Simulation summary

V_{Sb} in PtSiSb in Pbca, No. 61 (growth conditions giving the lowest defect formation energy) was studied in r2SCAN with HSE06 band edges, where its E_form at the VBM (q = +1) equals 2.59 eV, its E_form at the VBM (q = 0) equals 2.82 eV, its E_form at the VBM (q = -2) equals 3.73 eV and its E_form at the VBM (q = -3) equals 4.46 eV.